DFT results

Compound, Space group, Functional, Shear modulus [GPa], Young's modulus [GPa], Poisson ratio, Density [g/cm³], Hydrostatic bulk modulus [GPa], Universal anisotropy index
monoclinic Zr-Ti-Sn compound Zr2Ti3Sn4, #14, DFT (r2SCAN), 62.5, 158, 0.27, 7.16, 113, 0.14
trigonal CuSr3Te2O9, #164, DFT (r2SCAN), 41.4, 112, 0.36, 6.00, 131, 1.4